When Ca3TeO6 (calcium orthotellurate) (space group R3) is calculated with DFT-r2SCAN, the V_zz(Te) is 0.21 ×10²¹ V/m² and the tellurium electric field gradient (EFG) asymmetry parameter is 0.00.
We ran DFT-r2SCAN on AgCNH2S2 (space group I-42d) and found that its V_zz(Ag) is -3.77 ×10²¹ V/m², its silver electric field gradient (EFG) asymmetry parameter is 0.18, its V_zz(C) is 3.16 ×10²¹ V/m², its carbon electric field gradient (EFG) asymmetry parameter is 0.01, its V_zz(N) is -5.55 ×10²¹ V/m² and its nitrogen electric field gradient (EFG) asymmetry parameter is 0.43.